bare GaAs (110) substrate, surface Ga atom (bonded to 3 As, and to C of the adsorbate; 0.1 Å below the adsorbate-free surface's top heavy atom) beside the adsorbed product of the step AlMe3 → AlMe2* + Me*, at a coverage of 0.74/nm² by PBEsol ΔSCF on r²SCAN+rVV10 geometries (remark: its lab check passed, but had no case like this; the product may have lower forms) => core-level Ga 2p3/2 binding-energy shift (relative to the substrate's own line) -0.30 eV
bare GaN (10-10) substrate, surface Ga atom (bonded to 3 N, and to N of the adsorbate; level with the adsorbate-free surface's top heavy atom; Ga-N 1.86 to 2.00 Å, Ga-adsorbate N 2.15 Å) beside the adsorbed product of the step NH3 → NH2* + H* (NH3 dissociates at a bond to H), at a coverage of 1.01/nm² by PBEsol ΔSCF on r²SCAN+rVV10 geometries (remark: its lab check passed, but had no case like this; the product may have lower forms) => core-level Ga 2p3/2 binding-energy shift (relative to the substrate's own line) 0.30 eV